At the r2SCAN ΔSCF on r2SCAN+rVV10 geometries level, a surface Ge atom (bonded to 4 Ge; 1.3 Å below the surface's top heavy atom; one of 8 alike) of Ge(100)-(2×1) with two H atoms per dimer, one at each end (remark: a 3p hole stands in for the 3d one) shows a Ge 3d5/2 core ionization energy (vacuum-level reference, calibrated using one measured peak) of 33.65 eV, a germanium 3d5/2 core-electron binding energy shift (ΔCEBE) from the same level in the substrate of 0.00 eV, a Ge 3d5/2 initial-state shift vs. the substrate line of -0.06 eV and a screening component of the substrate-referenced germanium 3d5/2 binding-energy shift of 0.06 eV.